Calculations on pyrochlore-type scandium disilicate with SevenNet-0 (machine-learned potential) yield an aggregate compressional wave velocity VP of 10.17 km s⁻¹, a polycrystalline transverse sound velocity of 5.818 km s⁻¹ and a ΘD (elastic) of 913.4 K.